According to one-shot HSE06 on r2SCAN+rVV10 orbitals and geometries, a free-standing (101) slab of tetragonal (P42/nmc) HfO2 with 6 cation layers (indexed on a 3.6 × 3.6 × 5.2 Å cell, bare, doped with 1 Ba for Hf and 1 O vacancy per 45 Å² cell, dopants in the outermost cation layer) (remark: the same calculation in r2SCAN+rVV10 missed its lab check; the doped film is only metastable; includes the doped film's leaving its phase with the dopants in the middle) has an E_seg(Ba) from mid-film, negative when favorable of -1.729 eV per Ba. At the PBEsol on r2SCAN+rVV10 geometries level, a vacuum-separated ZrO2 (001) slab containing 6 cation layers and constructed from the monoclinic structure (space group P21/c) (2×1 cell, bare, doped with 1 Ba for Zr and 1 O vacancy per 54 Å² cell, dopants in the outermost cation layer) (remark: the same calculation in r2SCAN+rVV10 missed its lab check; the doped film is only metastable with the dopants in the middle) shows an E_seg(Ba) from mid-film, negative when favorable of -2.648 eV per Ba.